Task: estimate the DFT (r2SCAN) result for ScHf5Si4 [P4/m, #83].
Answer: density 9.64 g/cm³, energy above competing phases 26 meV/atom, cohesive energy 6.26 eV/atom and states at Fermi level 0.62 per eV per atom

Task: estimate the DFT (r2SCAN) result for LaMg4Tl2 [Pnnm] (no spin).
Answer: density 6.07 g/cm³, cohesive energy 2.39 eV/atom and states at Fermi level 0.294 per eV per atom

Task: estimate the DFT (r2SCAN) result for Sc4ZnGa3 [R-3m, #166].
Answer: density 5.09 g/cm³, energy above competing phases 31 meV/atom, cohesive energy 3.86 eV/atom and states at Fermi level 0.45 per eV per atom

Q: What does r²SCAN+U give for Ag2NiMnO4 [P2/c, #13]?
A: The volume is 12 Å³/atom.

Q: What does DFT (r2SCAN) give for Hf4Zr3N8 [C2/m, #12]?
A: The density is 9.83 g/cm³, the energy above competing phases is 32 meV/atom, the cohesive energy is 7.28 eV/atom and the states at Fermi level is 0.21 per eV per atom.

Task: estimate the DFT (r2SCAN) result for stillwellite-type SrBPO5.
Answer: energy of formation -2.9 eV/atom

Task: estimate the Boltzmann equation in r²SCAN result for perovskite HoCrO3.
Answer: share of the lattice thermal conductivity that is tunnelling between modes at 300 K by the Boltzmann equation in r2SCAN 3.62 % and mean width of the phonons, as a share of their frequency, at 300 K by the Boltzmann equation in r2SCAN 1.43 %

Q: What does HSE06+D3 give for As2Se2S [C2/m]?
A: The calculated band gap is 1.1 eV.
In experiments on As2Se2S (amorphous), the optical gap is 1.62 eV (298 K, glass; edge at 15% transmission, 0.178 cm thick (absorption about 8 cm-1), optical transmission).